First-principles data

We ran PBE on triclinic ordered Si₀.₅Ge₀.₅ (space group P1) (at 10 GPa) and found that its volume is 17.7 Å³/atom.